DFT results

wurtzite GaN (space group P63mc), O on N's site next to interstitial F, charge +1, spin 1/2, about C1 symmetry, nucleus: Ga with 4 N at 1.95 to 1.96 Å, 2.7 Å from the atom with the most spin by PBEsol on HSE06 geometries (remark: this charge is never the stable one; the sign means little, as η is near 1) -> ⁶⁹Ga quadrupole coupling constant 2.50 MHz
beta-Ga2O3 (space group C2/m), N on O's site, charge 0, spin 1/2, on the O site with 3 Ga at a mean 1.87 Å, about Cs symmetry, nucleus: Ga with 3 O at 1.84 to 1.87 Å and 1 N at 1.88 Å, 1.88 Å from the atom with the most spin, mean of 2 alike by PBEsol on HSE06 geometries -> ⁶⁹Ga quadrupole coupling constant 16.0 MHz, Voronoi atomic spin population ρ 0.001 electrons